Computed values

bare monoclinic HfO2(001), Cl atom (in Cl3Si; bonded to Si, and to Hf of the surface) of reacted SiCl4 (split into Cl3Si (on Hf and O) and Cl (on Hf)), coverage 0.95 per nm²; r²SCAN ΔSCF on r²SCAN+rVV10 geometries (remark: not checked against measurements; the surface is metastable, as it has a lower form; includes a rearrangement of the slab; other products may be lower); Cl 2p3/2 core-level shift (CLS) from the line of Cl bound to Si in gas-phase SiCl₄: -0.73 eV; Cl 2p3/2 CLS in the initial-state approximation, relative to Cl bonded to Si in isolated SiCl₄ molecules: 0.55 eV; final-state contribution to the Cl 2p3/2 core-level shift relative to Cl bonded to Si in gas-phase SiCl₄: -1.28 eV
TiO₂(101) (anatase, clean surface), Cl atom (bonded to Hf, and to Ti of the surface; one of 3 alike) of intact adsorbed HfCl4, surface coverage 0.86 nm⁻²; r²SCAN ΔSCF on r²SCAN+rVV10 geometries (remark: not checked against measurements); Cl 2p3/2 core-level shift (CLS) from the line of Cl bound to Hf in gas-phase HfCl₄: -2.29 eV; Cl 2p3/2 CLS in the initial-state approximation, relative to Cl bonded to Hf in isolated HfCl₄ molecules: -0.73 eV; final-state contribution to the Cl 2p3/2 core-level shift relative to Cl bonded to Hf in gas-phase HfCl₄: -1.56 eV